Computed values

Ce-substituted Pca2₁ Hf0.5Zr0.5O2, 6.25% of cation sites, (001) film, 0% epitaxial strain, one Hf15Zr15Ce2O64 SQS supercell | r²SCAN+rVV10 | average Bader charge of Ce: 2.41 e | average Bader charge of Hf: 2.73 e | average Bader charge of Zr: 2.69 e | average Bader charge of O: -1.35 e
Ce-doped tetragonal HfO2 (P42/nmc) with 6.25% of the cation sites substituted, polar-phase (111) in-plane lattice, ε∥ = -1%, this phase in its lowest-energy epitaxial orientation, single quasirandom Hf30Ce2O64 supercell | r²SCAN+rVV10 (remark: the tetragonal cell is distorted, and is tetragonal only on average) | average Bader charge of Ce: 2.42 e | average Bader charge of Hf: 2.72 e | average Bader charge of O: -1.35 e